[rev-vdW-DF2] SiHCl₂_ads on molybdenum (110) (remark: this method missed its lab check; some starts fell apart, so it may be short-lived): E_form (ref. HCl(g), SiH₄(g), H₂(g)) = -3.74 eV
[RPBE//rev-vdW-DF2] Ru(tmm)(CO) adsorbed on Ru(10-15), tmm: trimethylenemethane (remark: the same calculation in rev-vdW-DF2 missed its lab check): formation energy ΔEf with respect to solid ruthenium and gaseous CH₄, H₂O and H₂ = 4.82 eV
[HSE06 (relaxed in HSE06)] N₂ interstitial in melt-quenched amorphous InGaZnO₄ (quench rate: 270 K/ps), at a site beside a void where it rests at charge 0 as an N2 molecule, with N bonded to no metal, and N bonded to no metal, Fermi level at the conduction band minimum, against N2 gas (remark: a learned potential made the glass; not checked against measurements; without dispersion; one site in one model): defect formation energy, q = 0 = 1.12 eV
[RPBE//rev-vdW-DF2] RhO(chd) adsorbed on Rh(211), chd: 1,3-cyclohexadiene (remark: the same calculation in rev-vdW-DF2 missed its lab check): formation energy ΔEf with respect to solid rhodium and gaseous CH₄, H₂O and H₂ = 7.06 eV